Computed values

tetramanganese nitride (Mn4N) in #221, +1.6% uniaxial strain along [111] / DFT-PBEsol (remark: doubtful) / unit-cell parameter a: 3.699 Å / mass per unit volume: 7.673 g/cm^3 / average nearest-neighbour interatomic distance: 1.999 Å / shortest Mn–neighbor distance in the first coordination shell: 1.849 Å / maximum first-shell Mn–neighbour separation r_max: 2.633 Å / mean transverse strain ε_trans: -0.416 %; vs measured: unstrained Mn4N (Pm-3m): density = 6.789 g/cm³ (X-ray density); unstrained Mn4N (ε, cubic perovskite type, Pm-3m): a = 3.865 Å
LaNi4Ge in #65 / DFT-PBEsol / unit-cell parameter a: 5.123 Å / unit cell dimension b: 8.344 Å / c: 4.001 Å / mass per unit volume: 8.666 g/cm^3 / average nearest-neighbour interatomic distance: 2.498 Å
NbCo2Ag in #225 / LAK / DOS within ~0.4 eV of E_F: 0.616 states/eV per atom
Sc4AsTeSeS in #74, Imma order with 50% unlike pairs / DFT-HSE06 (remark: doubtful: it includes the strain energy of another functional's geometry) / ΔE_f: -1.69 eV atom⁻¹
Mg2HfZrIr2Ga2 in #115 / DFT-PBEsol / DOS within ~0.2 eV of E_F: 0.408 states/eV per atom
L12 TiPd3 in #221, -1.2% biaxial strain in the (111) plane / DFT (LDA) (remark: without LO-TO splitting) / ω_max(Γ): 246 cm⁻¹
LaCoZn6 in #123 / PET-OMat-S (machine-learned potential) (remark: not the ground state) / C44: 8.04 GPa / Voigt-Reuss-Hill Poisson ratio ν_VRH: 0.415 / longitudinal sound velocity v_l (polycrystalline): 3.643 km s⁻¹ / aggregate shear-wave velocity V_S: 1.391 km s⁻¹ / Debye temperature Θ_D from the average sound velocity: 178.9 K
Ba2ScNbO6 in #38, -1.5% biaxial strain in the (010) plane / DFT-PBEsol / conduction-band effective mass: 0.91 m₀
UCo2Ni2In in #44 / r²SCAN+rVV10 / volume per atom: 13.6 Å³/atom
tantalum digermanide (TaGe2) in #180 / DFT-HSE06 / B_0: 169 GPa
manganese aluminum germanide (MnAlGe) in #59, spins 90° spiral / DFT (LDA) (remark: doubtful) / energy relative to the ferromagnetically initialized state: 63.66 meV per Mn atom
SrYAgSe3 in #63, +1% biaxial strain in the (100) plane / DFT-r2SCAN / unit-cell parameter a: 4.160 Å / unit cell dimension b: 13.96 Å / c: 10.81 Å / mass per unit volume: 5.513 g/cm^3 / average nearest-neighbour interatomic distance: 2.748 Å / shortest Y–neighbor distance in the first coordination shell: 2.910 Å
CaNiSn in #129, +1% uniaxial strain along [001] / DFT-r2SCAN / volume per atom: 22.6 Å³/atom
MnPd4CuGa2 in #123 / DFT-PBEsol / ΔE_f: -0.46 eV atom⁻¹
wurtzite aluminium antimonide in #186 / DFT-HSE06 / calculated minimum direct energy gap: 1.543 eV; vs measured: AlSb (zincblende, F-43m): smallest direct gap = 2.32 eV (77 K, optical)
Ga4As3F3 in Cm / DFT-r2SCAN / conduction-band effective mass: 0.11 m₀